First-principles data

formula & symmetry & case & theory & remark & calculated VBM–CBM gap [eV] & measured \\
\hline
hexagonal ordered Ba₀.₅Ca₀.₅As & P6̄m2 & +2% [11̄00] uniaxial strain, lateral dimensions fixed & HSE06 hybrid DFT & - & 0.54 & - \\
Rb2PdF5 & P4/mmm & -2.4% biaxial strain in the (100) plane & HSE06 hybrid DFT & - & 0.00 & - \\
Sc6PtAuIn4 & I4/mmm & - & SG4 & - & 0.00 & - \\
trigonal TiTa₂Si₂C₅ & P3m1 & (112̄0) plane strained biaxially by -1.5% & HSE06 hybrid DFT & - & 0.00 & - \\
orthorhombic WTiSc & Imma & - & HSE06 hybrid DFT & - & 0.00 & - \\
rhombohedral AlInPSb & R3m & - & PBEsol+D3(BJ) & - & 0.00 & - \\
cubic RuLuKH₆ & F4̄3m & - & r2SCAN meta-GGA & - & 2.74 & - \\
alpha-Ti & P63/mmc & +2.4% biaxial strain in the (10-10) plane & HSE06 hybrid DFT & - & 0.00 & unstrained Ti (P63/mmc): band gap 0 eV (a metal, no gap) \\
TaTiC & P31m & - & r2SCAN meta-GGA & - & 0.00 & - \\
orthorhombic Ag₃Sr₂ & Immm & using the Sr₂Pd₃ cell parameters & DFT (PBEsol) & - & 0.00 & - \\
orthorhombic ordered Sn₀.₂₅Ge₀.₇₅O₂ & Immm & - & DD-RSH-CAM+SOC & - & 4.84 & - \\
tetragonal Ga₃Co₂Ni & P4/mmm & - & HSE06 hybrid DFT & - & 0.00 & - \\
rhombohedral Al₃CuNbTa & R3m & - & HSE06 hybrid DFT & - & 0.00 & - \\
Mn2Ge & P63/mmc & -0.5% biaxial strain in the (0001) plane & r2SCAN+rVV10 & - & 0.00 & - \\
Pb2CdSSe2 & I4mm & - & TASK & - & 0.83 & - \\
NiCoS2 & P-4m2 & +1% uniaxial strain along [100] & HSE06 hybrid DFT & doubtful: the cells may be in different spin or electronic states, so their differences needn't come from the stated change & 0.40 & - \\